Computed values

Calculations on CaCoSb$_2$ (P4/nmm, tetragonal) (at 6 GPa) with LDA yield a density of states within about 0.2 eV of the Fermi level of 0.560 states/eV per atom, a spin polarisation near the Fermi level of 9.06 % and a largest spin moment on one atom of 0.532 μB.
With sX-LDA, we obtain for hcp Ru (P6$_3$/mmc, hexagonal) (+0.8% biaxial strain in the (0001) plane) a density of states within about 0.2 eV of the Fermi level of 0.668 states/eV per atom and a mean Fermi velocity of 8.759 10⁵ m/s.